DFT results

formula & space group & method & calculated VBM–CBM gap [eV] \\
\hline
LiAg3 & Pm-3m & HSE & 0.0 \\
La$_{4}$SeS$_{3}$At$_{4}$ & Cm & r2SCAN+D3(BJ) & 2.5 \\